DFT results

Formula	Space group	Theory	Remark	Electron effective mass [mₑ]
tetragonal Sr<sub>2</sub>HfTiO<sub>6</sub>	I4/m, No. 87	GGA-PBEsol	doubtful	0.76
cubic RbCdBr<sub>3</sub>	Pm-3m, No. 221	GGA-PBEsol	-	0.15
monoclinic Sn<sub>2</sub>HfGeP<sub>4</sub>	Cm, No. 8	r²SCAN	-	0.53
beta-quartz GeO<sub>2</sub>	-	r²SCAN	-	0.40